{"compound": "bare tetragonal W2N(001), of the β-Mo2N type", "system": "surface W atom (bonded to 3 N; 2.2 Å below the surface's top heavy atom; one of 16 alike)", "method": "PBEsol ΔSCF on r²SCAN+rVV10 geometries", "remark": "its lab check passed, but had no case like this; the surface is metastable, as it has a lower form; its calibration, in a metal, may not carry over", "EB(W 4f7/2) (EF = 0, calibrated to one experimental line) [eV]": 31.76}
{"compound": "I atom loss from gaseous BFI to form BF", "method": "PBE0-D3(BJ)//ωB97X-D3(BJ)", "remark": "not checked against measurements", "bond dissociation energy at 0 K [eV]": 1.62}